DFT results

crystal; space group; theory; remark; bulk modulus B0 [GPa]; observed
NbTaMo7; No. 42; SevenNet-l3i5 (machine-learned potential); -; 248; -
rutile (titanium dioxide); -; rigid-ion Morse (force field); -; 227; bulk modulus = 217.1 GPa (rutile)
Ti2TaMo3; P4mm; PBEsol; -; 194; -
Hf5S8Se2; No. 12; rVV10; -; 38; -
Cu8Pt3; C2/m; EAM (force field); -; 161; -
Ba2SrIn2As2P2; No. 8; MACE-MPA-0+D3(BJ) (machine-learned potential); -; 44; -
Pt4Se3S; No. 221; r2SCAN; -; 150; -
M'-lutetium tantalate; No. 13; PBEsol; -; 148; -
Nb2Ni; No. 140; MACE-MPA-0 (machine-learned potential); -; 195; -
In2TaNbO8; No. 3; SevenNet-0 (machine-learned potential); -; 158; -
MnAl6Si2; No. 189; r2SCAN; -; 104; -
Cd3Hg2STe4; No. 160; PET-OMat-S (machine-learned potential); -; 36; -
MgCd3Te3Se; R3m; r2SCAN; -; 42; -
Fe3Co3Pt2; No. 69; HSE06; doubtful: it relaxed to a cell whose proportions differ from the given one's by over 8%; 166; -
Rb2RuI6; No. 225; PBEsol; -; 15; -
Fe3Ga; No. 139; PBEsol; -; 204; -
CaAgCu2Ni2; Imm2; SevenNet-0 (machine-learned potential); -; 100; -
CsCrTe2; No. 166; SevenNet-0 (machine-learned potential); -; 26; -
Sc3Ir2Cu; No. 123; PET-OMAD-S (machine-learned potential); -; 129; -
Sc2Cu5NiGe; Cm; SevenNet-0 (machine-learned potential); -; 109; -
La4YSn3; No. 140; MACE-MPA-0 (machine-learned potential); -; 44; -
NaAu3TiTe4; No. 215; PBEsol; -; 42; -
SrCaCuSb; I-4m2; optB88-vdW; -; 40; -
Ni2Cu4Sn7Sb; Pm; PET-OMat-S (machine-learned potential); -; 79; -
CuAsF5; No. 15; rVV10; not the ground state; 28; -
Mn3BeSe4; No. 215; r2SCAN; not the ground state; 61; -
La2ZnCd2Ga2; No. 8; r2SCAN; -; 62; -
GaAl2As3; No. 31; PBEsol; -; 72; -
RbNbCl6; No. 148; PBEsol; -; 10; -
SiGe3C6; No. 8; MACE-MPA-0 (machine-learned potential); -; 166; -
Mg2Rh; P-62m; PET-OMat-S (machine-learned potential); -; 79; -
LaNbSi3; No. 194; PET-MAD-S 1.6 (machine-learned potential); -; 107; -